Computed values

formula  case  method  remark  log10(k_Eyring/s⁻¹) per bond at 80 °C with 1 mol/L etchant
Si-O hydrolysis aided by H2NCH2CH2NH2 (aqueous, SiO2 modeled as the cluster Si(OH)2F-OSiH3)  3 further explicit waters, etchant at 1 mol/L, associative path  r2SCAN-D4/SMD//B3LYP-D4  this method missed its lab check; the change with temperature is unreliable  6.6